Relaxed structures from a DFT study of Cu on Ga's site at the perfect basal screw dislocation in GaN (P63mc)

They can include metastable forms and reference structures, such as a clean host or a free molecule. Learned potentials proposed many of the starting structures, and made any amorphous part.

The defect in the dipole's cell (CuGa287N288, charge +2), relaxed in r2SCAN:
576
Lattice="16.6421 -15.5336 1.5917 16.5744 15.5336 -1.592 0 0 12.7345" pbc="T T T"
N 23.27 7.442 -0.68
Ga 10.364 8.077 -0.636
N 12.206 7.448 -0.481
Ga 21.432 8.091 -0.514
N 21.435 10.044 -0.494
Ga 12.212 10.653 -0.492
N 21.43 4.875 -0.408
Ga 12.219 5.497 -0.422
N 17.738 7.456 -0.409
Ga 15.899 8.089 -0.403
N 15.899 10.039 -0.405
Ga 17.739 10.678 -0.397
Ga 21.403 2.928 -0.253
N 15.906 4.862 -0.318
Ga 17.742 5.507 -0.327
N 17.732 12.629 -0.32
Ga 15.895 13.263 -0.296
N 12.204 2.26 -0.188
N 17.729 2.272 -0.141
Ga 15.896 2.913 -0.15
N 15.932 -0.319 0.134
Ga 17.761 0.326 0.106
N 21.437 -0.323 0.177
Ga 12.239 0.315 0.181
Ga 23.237 0.352 0.224
N 3.858 2.274 0.211
Ga 29.731 2.902 0.215
N 17.771 -2.902 0.318
Ga 15.932 -2.27 0.298
N 12.246 -2.919 0.393
Ga 21.459 -2.274 0.402
N 10.429 -0.324 0.379
N 25.999 2.217 0.372
Ga 10.412 -2.271 0.538
Ga 23.307 -4.852 0.643
N 23.298 -2.893 0.606
Ga 7.603 2.903 0.557
N 7.612 4.852 0.608
N 10.403 -5.503 0.662
Ga 26.05 5.471 0.651
N 27.01 -5.503 0.928
Ga 6.7 -4.85 0.943
N 9.43 7.442 0.943
Ga 24.204 8.081 0.891
N 6.69 -2.894 0.968
Ga 27.015 -2.327 1.032
Ga 24.211 2.892 1.044
N 24.218 4.842 0.988
Ga 9.441 5.488 0.96
N 20.502 7.459 1.092
Ga 13.135 8.083 1.12
N 13.137 10.033 1.108
Ga 20.504 10.678 1.115
N 28.855 -2.933 1.204
Ga 4.852 -2.272 1.178
N 27.003 -0.406 1.219
N 9.392 2.245 1.239
N 13.147 4.857 1.193
Ga 20.503 5.512 1.187
N 14.975 7.451 1.189
Ga 18.662 8.094 1.176
N 18.663 10.044 1.186
Ga 14.977 10.671 1.19
Ga 6.641 0.349 1.321
N 18.667 4.869 1.271
Ga 14.983 5.501 1.261
N 14.975 12.622 1.281
Ga 18.657 13.266 1.28
N 4.835 -0.32 1.393
N 20.479 2.273 1.38
Ga 13.138 2.911 1.394
Ga 18.653 2.92 1.428
N 32.532 -0.321 1.461
Ga 1.146 0.328 1.484
Ga 28.817 0.302 1.456
N 14.971 2.268 1.457
N 14.991 -13.268 1.736
N 18.697 -0.315 1.723
Ga 15.003 0.32 1.708
Ga 20.524 0.338 1.733
Ga 18.677 -12.612 1.757
N 13.177 -0.323 1.787
N 28.796 2.242 1.802
Ga 4.791 2.927 1.841
N 18.697 -10.662 1.916
Ga 15.009 -10.034 1.931
N 15.01 -2.91 1.906
Ga 18.696 -2.267 1.901
N 24.305 -0.281 1.898
N 13.172 -10.685 2.005
Ga 20.533 -10.02 1.999
N 15.005 -8.083 1.999
Ga 18.695 -7.439 2.009
N 18.7 -5.487 1.997
Ga 15.009 -4.862 1.997
N 20.535 -2.898 2
Ga 13.172 -2.275 1.958
Ga 9.44 0.315 1.963
N 6.59 2.243 2.024
Ga 26.958 2.837 1.998
N 20.535 -8.07 2.092
Ga 13.165 -7.454 2.072
N 13.171 -5.503 2.083
Ga 20.54 -4.853 2.066
N 9.466 -8.106 2.25
N 9.463 -2.906 2.171
Ga 24.263 -2.24 2.191
N 26.98 4.803 2.211
Ga 6.662 5.49 2.19
Ga 24.233 -7.452 2.293
N 24.241 -5.495 2.256
Ga 9.471 -4.859 2.265
N 7.635 -5.497 2.512
Ga 26.076 -4.87 2.51
Ga 7.638 -2.258 2.55
N 23.27 7.44 2.504
Ga 10.365 8.081 2.549
N 26.066 -2.917 2.594
N 10.387 4.849 2.591
Ga 23.274 5.487 2.59
N 12.205 7.448 2.703
Ga 21.432 8.091 2.669
N 21.436 10.043 2.69
Ga 12.206 10.674 2.69
N 3.92 -2.903 2.769
Ga 29.783 -2.276 2.822
N 7.686 -0.312 2.76
Cu 26.062 0.313 2.814
N 23.22 2.255 2.758
Ga 10.378 2.906 2.828
N 21.433 4.873 2.777
Ga 12.219 5.498 2.762
N 17.738 7.456 2.774
Ga 15.899 8.09 2.781
N 15.9 10.04 2.78
Ga 17.739 10.679 2.786
Ga 21.412 2.924 2.933
N 15.906 4.863 2.866
Ga 17.743 5.507 2.857
N 17.734 12.63 2.864
Ga 15.897 13.266 2.889
N 29.791 -0.327 3.002
Ga 3.899 0.339 3.034
N 12.204 2.26 2.996
N 17.729 2.273 3.041
Ga 15.897 2.914 3.033
N 2.075 -0.316 3.05
Ga 31.615 0.324 3.07
N 17.754 -13.26 3.326
Ga 15.923 -12.617 3.339
N 15.935 -0.318 3.316
Ga 17.765 0.327 3.288
N 21.498 -0.31 3.36
Ga 12.239 0.315 3.364
Ga 23.328 0.363 3.418
N 3.859 2.275 3.393
Ga 29.743 2.918 3.395
N 15.936 -10.67 3.507
Ga 17.773 -10.024 3.513
N 17.773 -2.902 3.501
Ga 15.933 -2.27 3.481
N 21.463 -10.656 3.592
Ga 12.238 -10.051 3.618
N 17.771 -8.074 3.594
Ga 15.931 -7.443 3.588
N 15.935 -5.492 3.589
Ga 17.774 -4.854 3.58
N 12.245 -2.918 3.576
Ga 21.475 -2.263 3.584
N 10.429 -0.324 3.562
N 25.979 2.228 3.643
N 12.233 -8.097 3.671
Ga 21.466 -7.439 3.697
N 21.476 -5.483 3.673
Ga 12.243 -4.868 3.679
Ga 10.412 -2.271 3.721
Ga 7.603 2.903 3.74
Ga 10.396 -7.453 3.824
N 10.403 -5.501 3.845
Ga 23.313 -4.839 3.824
N 23.316 -2.874 3.782
N 7.613 4.853 3.791
Ga 26.048 5.486 3.833
N 23.304 -8.088 3.866
N 27.013 -5.498 4.112
Ga 6.7 -4.85 4.125
Ga 9.44 5.49 4.143
N 9.43 7.444 4.126
Ga 24.201 8.085 4.074
N 6.69 -2.894 4.151
Ga 27.015 -2.234 4.197
N 24.218 4.855 4.179
Ga 24.196 2.907 4.262
N 20.502 7.459 4.275
Ga 13.134 8.088 4.301
N 13.135 10.04 4.285
Ga 20.504 10.679 4.298
N 28.843 -2.904 4.382
Ga 4.852 -2.272 4.361
N 27.089 -0.262 4.384
N 9.392 2.245 4.423
N 13.147 4.858 4.377
Ga 14.982 5.502 4.444
Ga 20.503 5.512 4.37
N 14.973 7.453 4.372
Ga 18.662 8.094 4.359
N 18.664 10.044 4.369
Ga 14.976 10.675 4.372
Ga 6.641 0.349 4.505
N 18.667 4.869 4.454
N 14.972 12.625 4.462
Ga 18.657 13.267 4.464
N 4.835 -0.32 4.577
N 32.537 -0.317 4.646
Ga 28.891 0.345 4.615
N 14.97 2.268 4.639
N 20.48 2.273 4.562
Ga 13.138 2.911 4.578
Ga 18.653 2.919 4.61
Ga 1.15 0.329 4.668
N 14.999 -13.263 4.917
Ga 18.678 -12.611 4.939
N 18.707 -0.315 4.899
Ga 15.003 0.32 4.89
Ga 20.537 0.337 4.907
N 13.178 -0.323 4.97
N 28.823 2.279 4.986
Ga 4.791 2.927 5.025
N 18.697 -10.661 5.098
Ga 15.015 -10.029 5.111
N 15.01 -2.909 5.088
Ga 13.172 -2.275 5.141
Ga 18.701 -2.267 5.081
Ga 9.44 0.315 5.146
N 13.178 -10.673 5.184
Ga 20.534 -10.019 5.181
N 15.007 -8.079 5.181
Ga 18.695 -7.438 5.191
N 18.702 -5.486 5.179
Ga 15.01 -4.861 5.179
Ga 20.542 -4.853 5.247
N 20.542 -2.897 5.176
N 24.316 -0.3 5.181
N 6.59 2.243 5.207
Ga 26.993 2.924 5.186
N 20.536 -8.07 5.274
Ga 13.166 -7.451 5.251
N 13.171 -5.5 5.264
N 9.465 -8.096 5.43
N 24.248 -5.481 5.438
Ga 9.471 -4.858 5.449
N 9.463 -2.905 5.354
Ga 24.254 -2.246 5.394
N 26.998 4.861 5.39
Ga 6.662 5.491 5.372
Ga 24.237 -7.443 5.476
N 7.634 -5.494 5.696
Ga 26.085 -4.842 5.685
Ga 7.637 -2.257 5.733
N 23.269 7.446 5.688
Ga 10.363 8.087 5.729
N 26.084 -2.876 5.763
N 10.387 4.849 5.773
Ga 23.27 5.496 5.781
N 7.685 -0.312 5.944
N 23.202 2.246 5.949
Ga 12.218 5.5 5.944
N 12.204 7.452 5.884
Ga 21.43 8.093 5.853
N 21.435 10.045 5.874
Ga 12.21 10.671 5.874
N 3.92 -2.902 5.952
Ga 29.779 -2.269 6.004
Ga 26.059 0.349 5.987
Ga 10.378 2.906 6.011
N 15.906 4.862 6.048
N 21.43 4.875 5.962
Ga 17.742 5.507 6.039
N 17.738 7.456 5.957
Ga 15.898 8.091 5.964
N 15.898 10.041 5.962
Ga 17.738 10.679 5.97
N 17.732 12.63 6.047
Ga 21.401 2.927 6.121
Ga 15.895 13.265 6.072
N 2.075 -0.316 6.236
N 29.795 -0.32 6.189
Ga 3.899 0.339 6.218
N 12.204 2.26 6.179
N 17.729 2.272 6.223
Ga 15.897 2.914 6.215
Ga 31.62 0.326 6.26
N 17.757 -13.259 6.509
Ga 15.927 -12.615 6.523
N 15.936 -0.318 6.497
Ga 12.239 0.315 6.547
Ga 17.767 0.326 6.467
N 21.457 -0.319 6.554
Ga 23.262 0.349 6.627
N 3.86 2.275 6.577
Ga 29.754 2.923 6.586
N 15.937 -10.667 6.69
Ga 17.774 -10.024 6.696
N 17.774 -2.902 6.681
Ga 15.934 -2.27 6.663
N 10.429 -0.324 6.745
N 21.463 -10.656 6.774
Ga 12.257 -10.029 6.802
N 17.772 -8.074 6.776
Ga 15.932 -7.441 6.772
N 15.936 -5.491 6.772
Ga 17.775 -4.854 6.762
N 12.246 -2.917 6.759
Ga 21.467 -2.272 6.771
N 26.002 2.253 6.76
N 12.24 -8.081 6.854
Ga 21.465 -7.442 6.88
N 21.473 -5.487 6.855
Ga 12.244 -4.867 6.862
Ga 10.412 -2.271 6.905
Ga 7.603 2.903 6.923
N 23.304 -8.087 7.046
Ga 10.399 -7.45 7.007
N 10.404 -5.498 7.028
Ga 23.311 -4.848 7.01
N 23.307 -2.89 6.973
N 7.612 4.852 6.973
Ga 26.049 5.497 7.02
N 27.01 -5.49 7.291
Ga 6.699 -4.848 7.309
N 6.689 -2.892 7.335
Ga 9.44 5.489 7.325
N 9.431 7.442 7.307
Ga 24.201 8.089 7.259
Ga 27.025 -2.261 7.413
Ga 24.214 2.908 7.421
N 24.22 4.856 7.36
Ga 4.851 -2.271 7.545
N 20.5 7.461 7.459
Ga 13.135 8.085 7.484
Ga 18.661 8.095 7.543
N 13.136 10.034 7.47
Ga 20.503 10.68 7.482
N 28.854 -2.915 7.567
N 27.042 -0.318 7.572
N 9.391 2.245 7.606
N 13.147 4.858 7.559
N 18.664 4.87 7.638
Ga 14.982 5.502 7.627
Ga 20.5 5.514 7.555
N 14.974 7.452 7.555
N 18.662 10.045 7.553
Ga 14.975 10.673 7.556
N 14.971 12.624 7.647
Ga 18.655 13.267 7.648
Ga 6.64 0.349 7.689
N 20.471 2.273 7.748
N 4.834 -0.319 7.762
N 32.536 -0.319 7.835
Ga 28.852 0.323 7.791
N 14.97 2.268 7.822
Ga 13.138 2.911 7.76
Ga 18.647 2.921 7.795
Ga 1.149 0.328 7.855
N 15.007 -13.261 8.103
Ga 18.678 -12.611 8.124
N 18.689 -0.317 8.086
Ga 15.003 0.319 8.072
Ga 20.513 0.337 8.097
N 13.178 -0.323 8.152
N 28.814 2.265 8.161
Ga 4.79 2.926 8.209
N 18.697 -10.661 8.282
Ga 15.019 -10.026 8.298
N 15.011 -2.908 8.271
Ga 13.173 -2.275 8.324
Ga 18.695 -2.269 8.266
Ga 9.44 0.315 8.329
Ga 26.989 2.913 8.345
N 13.183 -10.668 8.371
Ga 20.534 -10.021 8.365
N 15.01 -8.077 8.365
Ga 13.17 -7.446 8.438
Ga 18.695 -7.439 8.375
N 13.172 -5.496 8.449
N 18.699 -5.488 8.363
Ga 15.011 -4.86 8.363
Ga 20.539 -4.857 8.431
N 20.534 -2.903 8.362
N 24.298 -0.31 8.362
N 6.589 2.243 8.391
N 20.535 -8.072 8.457
N 9.463 -2.904 8.537
N 9.464 -8.087 8.615
N 24.243 -5.493 8.624
Ga 9.471 -4.857 8.633
Ga 24.249 -2.256 8.579
N 26.996 4.853 8.569
Ga 6.661 5.487 8.556
Ga 24.234 -7.45 8.66
N 7.634 -5.49 8.88
Ga 26.079 -4.857 8.873
Ga 7.638 -2.257 8.917
N 23.268 7.446 8.871
Ga 10.365 8.078 8.913
N 26.072 -2.903 8.96
N 10.387 4.848 8.957
Ga 23.27 5.494 8.96
Ga 21.431 8.094 9.037
N 3.919 -2.901 9.136
N 7.686 -0.312 9.128
N 23.201 2.243 9.12
N 21.43 4.876 9.144
Ga 12.219 5.497 9.128
N 12.206 7.447 9.068
N 17.737 7.457 9.141
Ga 15.898 8.09 9.148
N 15.898 10.04 9.146
N 21.434 10.045 9.057
Ga 12.209 10.663 9.057
Ga 29.777 -2.274 9.189
Ga 26.048 0.32 9.182
Ga 10.378 2.905 9.195
N 15.905 4.862 9.232
Ga 17.74 5.508 9.224
Ga 17.738 10.679 9.154
N 17.73 12.631 9.232
Ga 21.402 2.927 9.301
Ga 15.891 13.264 9.256
N 2.071 -0.316 9.423
N 29.778 -0.324 9.369
Ga 3.897 0.338 9.404
Ga 31.605 0.323 9.442
N 12.205 2.26 9.362
N 17.725 2.272 9.408
Ga 15.894 2.914 9.4
N 17.758 -13.259 9.695
Ga 15.929 -12.616 9.711
N 15.929 -0.319 9.682
N 21.445 -0.321 9.735
Ga 12.24 0.314 9.73
Ga 17.757 0.326 9.653
Ga 15.932 -2.271 9.848
Ga 23.251 0.347 9.802
N 3.859 2.274 9.762
Ga 29.744 2.913 9.765
N 15.938 -10.668 9.876
Ga 17.775 -10.024 9.882
Ga 17.773 -4.856 9.947
N 12.247 -2.917 9.943
N 17.771 -2.903 9.866
N 10.429 -0.324 9.929
N 25.999 2.241 9.924
N 21.461 -10.658 9.959
Ga 12.254 -10.03 9.986
N 12.24 -8.081 10.038
N 17.772 -8.075 9.961
Ga 15.932 -7.442 9.957
N 15.935 -5.491 9.957
N 21.468 -5.492 10.039
Ga 12.244 -4.867 10.047
Ga 21.461 -2.274 9.954
Ga 21.463 -7.445 10.064
Ga 10.413 -2.271 10.089
Ga 7.603 2.902 10.107
N 23.302 -8.092 10.23
Ga 10.399 -7.449 10.193
N 10.404 -5.497 10.212
Ga 23.306 -4.854 10.193
N 23.296 -2.899 10.156
N 7.611 4.851 10.158
Ga 26.05 5.49 10.199
Ga 24.202 8.086 10.442
N 27.012 -5.504 10.476
Ga 6.699 -4.848 10.494
N 6.689 -2.892 10.519
N 24.22 4.851 10.539
Ga 9.44 5.487 10.509
N 9.43 7.44 10.492
Ga 27.018 -2.277 10.598
Ga 24.213 2.904 10.59
N 20.501 7.461 10.643
Ga 4.851 -2.272 10.729
N 13.147 4.857 10.744
Ga 20.501 5.514 10.737
N 14.975 7.45 10.739
Ga 13.135 8.081 10.668
Ga 18.661 8.095 10.727
N 13.137 10.03 10.653
N 18.663 10.044 10.736
Ga 14.975 10.672 10.74
Ga 20.504 10.679 10.666
N 28.85 -2.922 10.752
N 27.03 -0.332 10.774
N 9.392 2.244 10.79
N 18.664 4.87 10.821
Ga 14.983 5.5 10.811
N 14.969 12.623 10.832
Ga 18.656 13.266 10.831
N 4.835 -0.32 10.945
Ga 6.64 0.349 10.872
N 20.471 2.273 10.93
Ga 13.138 2.91 10.945
N 32.521 -0.319 11.022
Ga 1.14 0.327 11.04
Ga 28.839 0.314 10.975
N 14.97 2.268 11.007
Ga 18.647 2.921 10.978
N 15 -13.264 11.285
Ga 18.677 -12.612 11.31
N 13.177 -0.323 11.338
N 18.683 -0.318 11.27
Ga 15.002 0.319 11.259
Ga 20.504 0.337 11.276
N 28.807 2.256 11.343
Ga 4.791 2.926 11.393
N 18.696 -10.662 11.468
Ga 15.015 -10.03 11.482
N 15.009 -8.08 11.549
N 18.698 -5.489 11.548
Ga 15.01 -4.861 11.548
N 15.01 -2.909 11.456
N 20.53 -2.904 11.547
Ga 13.172 -2.275 11.509
Ga 18.692 -2.269 11.451
N 24.284 -0.317 11.524
Ga 9.44 0.315 11.513
Ga 26.981 2.899 11.523
N 13.179 -10.675 11.554
Ga 20.533 -10.022 11.55
N 20.534 -8.073 11.643
Ga 13.168 -7.449 11.623
Ga 18.694 -7.44 11.56
N 13.172 -5.499 11.634
Ga 20.537 -4.858 11.615
N 6.59 2.243 11.576
N 9.463 -2.905 11.721
Ga 6.661 5.487 11.74
N 9.465 -8.092 11.798
Ga 24.232 -7.455 11.843
N 24.237 -5.5 11.807
Ga 9.471 -4.859 11.817
Ga 24.24 -2.262 11.754
N 26.992 4.841 11.751
N 7.634 -5.492 12.063
Ga 26.074 -4.874 12.053
N 26.061 -2.925 12.137
Ga 7.638 -2.258 12.101
N 10.387 4.848 12.142
Ga 23.273 5.489 12.141
N 3.92 -2.902 12.32
N 7.686 -0.312 12.311
N 23.202 2.245 12.298
Ga 29.772 -2.281 12.373
Ga 26.021 0.3 12.379
Ga 10.378 2.906 12.379
N 2.073 -0.317 12.602
N 29.75 -0.33 12.566
Ga 3.898 0.338 12.585
Ga 31.591 0.32 12.632
N 17.752 -13.26 12.879
Ga 15.921 -12.62 12.894
N 15.935 -10.671 13.061
N 21.462 -10.658 13.143
Ga 17.772 -10.026 13.066
N 17.771 -8.076 13.146
Ga 15.93 -7.444 13.141
N 15.934 -5.493 13.141
Ga 17.773 -4.855 13.132
Ga 12.25 -10.04 13.169
N 12.239 -8.089 13.221
Ga 21.464 -7.443 13.248
N 21.469 -5.488 13.224
Ga 12.243 -4.869 13.231
N 23.301 -8.092 13.416
Ga 10.398 -7.457 13.377
